Simulation summary

Within r2SCAN+rVV10, bis(cyclopentadienyl)cobalt adsorbed on a full inhibitor layer of (dimethylamino)trimethylsilane (bound by SiMe3(NMe2) + H* → SiC3H9* + C2H7N; 0.7 per nm²) on methylated amorphous SiO2 as a model for SiOCH, with 2.8 Si–CH3 nm⁻² and 1.4 OH nm⁻² (slab cell with a surface area of 1.45 nm²) (remark: not checked against measurements; one patch of a glass that a learned potential made; the slab may have a lower form) is found to have an adsorption energy for molecular (undissociated) adsorption, negative if favorable of -0.59 eV.